gas-phase dissociative electron attachment e⁻ + SiH3(CH2Ph) → SiH3 + CH2Ph⁻
functional: B2GP-PLYP-D3(BJ)//ωB97X-D3(BJ)
remark: not checked against measurements
thermochemical threshold at 0 K: 2.33 eV

gas-phase ion-pair formation e⁻ + AlH2(tBu) → AlH(tBu)⁺ + H⁻ + e⁻
functional: PBE0-D3(BJ)//ωB97X-D3(BJ)
remark: not checked against measurements
thermochemical threshold at 0 K: 9.20 eV

the gas-phase ion-pair formation e⁻ + Ni(MeCp)(allyl) → Ni(allyl)⁺ + MeCp⁻ + e⁻
functional: r²SCAN-D4//ωB97X-D3(BJ)
remark: not checked against measurements
thermochemical threshold at 0 K: 9.26 eV

gas-phase dissociative ionization e⁻ + WF5(OiPr) → WF5⁺ + OiPr + 2 e⁻
functional: PBE0-D3(BJ)//ωB97X-D3(BJ)
remark: not checked against measurements
thermochemical threshold at 0 K: 12.94 eV

dissociative ionization of gaseous SiOF(OH) into SiF(OH) + O⁺ + 2 e⁻ by electron impact
functional: B2GP-PLYP-D3(BJ)//ωB97X-D3(BJ)
remark: not checked against measurements
thermochemical threshold at 0 K: 19.12 eV

the gas-phase dissociative electron attachment e⁻ + Ir(Me-amd)2 → Ir(Me-amd) + Me-amd⁻, Me-amd: N,N'-dimethylacetamidinato
functional: PBE0-D3(BJ)//ωB97X-D3(BJ)
remark: not checked against measurements
thermochemical threshold at 0 K: 3.46 eV

gas-phase dissociative ionization e⁻ + SiH(OEt)2 → SiH(OEt) + OEt⁺ (rearranged) + 2 e⁻
functional: ωB97M-V//ωB97X-D3(BJ)
remark: not checked against measurements
thermochemical threshold at 0 K: 9.38 eV

gas-phase dissociative electron attachment e⁻ + CoEt(CO)3 → Co(CO)3⁻ + C2H5
functional: r²SCAN-D4//ωB97X-D3(BJ)
remark: not checked against measurements; the double hybrid and the other functionals disagree
thermochemical threshold at 0 K: -0.16 eV